First-principles data

| formula | case | functional | remark | result |
|---|---|---|---|---|
| hydrogen interstitial (H_i) in a-In-Ga-Zn-O with In:Ga:Zn = 2:2:1 | 168-atom sample no. 6 | HISS + transition-state theory with r2SCAN prefactors | a learned potential made the glass; the activation energy is too high, to judge by measurements; corrected for the glass's own relaxation | activation energy of the defect's diffusivity (charge +1, 100 to 400 °C) 1.20 eV; log10 of the diffusivity's Arrhenius prefactor in cm²/s (charge +1, 100 to 400 °C) -1.8 |
| oxygen vacancy (V_O) in low-density amorphous InGaZnO₄ (ρ = 5.24 g/cm³) | 168-atom sample no. 5 | HISS + transition-state theory with r2SCAN prefactors | a learned potential made the glass; not checked against measurements; the highest saddle's energy is only estimated; corrected for the glass's own relaxation | activation energy of the defect's diffusivity (charge +2, 100 to 400 °C) 2.25 eV; log10 of the diffusivity's Arrhenius prefactor in cm²/s (charge +2, 100 to 400 °C) 0.2 |
| O vacancy in amorphous In–Ga–Zn–O with a cation ratio In:Ga:Zn of 10:1:1 | mean over samples | HSE06 (relaxed in HSE06) + transition-state theory with r2SCAN prefactors | a learned potential made the glass; not checked against measurements | activation energy of the defect's diffusivity (charge +2, 100 to 400 °C) 1.28 eV |
| H interstitial in amorphous Ga₂O₃ | 180-atom sample no. 1 | r2SCAN + transition-state theory | a learned potential made the glass; the activation energy is too high, to judge by measurements | activation energy of the defect's diffusivity (charge +1, 100 to 400 °C) 1.32 eV; log10 of the diffusivity's Arrhenius prefactor in cm²/s (charge +1, 100 to 400 °C) -0.6 |
| oxygen vacancy in amorphous In–Ga–O (In:Ga = 1:5) | mean over samples | r2SCAN + transition-state theory | a learned potential made the glass; not checked against measurements | activation energy of the defect's diffusivity (charge +2, 100 to 400 °C) 1.51 eV |
| interstitial H in amorphous Ga-Zn oxide (Ga:Zn = 1:1) | 162-atom sample no. 2 | r2SCAN + transition-state theory | a learned potential made the glass; the activation energy is too high, to judge by measurements | activation energy of the defect's diffusivity (charge +1, 100 to 400 °C) 1.10 eV; log10 of the diffusivity's Arrhenius prefactor in cm²/s (charge +1, 100 to 400 °C) -1.2 |
| hydrogen interstitial (H_i) in amorphous In-Ga oxide with In:Ga = 2:1 | 180-atom sample no. 5 | HSE06 + transition-state theory with r2SCAN prefactors | a learned potential made the glass; the activation energy is too high, to judge by measurements | activation energy of the defect's diffusivity (charge +1, 100 to 400 °C) 1.18 eV; log10 of the diffusivity's Arrhenius prefactor in cm²/s (charge +1, 100 to 400 °C) -1.7 |
| interstitial H in amorphous In-Zn oxide (In:Zn = 1:1) | mean over samples | HSE06 + transition-state theory with r2SCAN prefactors | a learned potential made the glass; the activation energy is too high, to judge by measurements | activation energy of the defect's diffusivity (charge +1, 100 to 400 °C) 1.16 eV |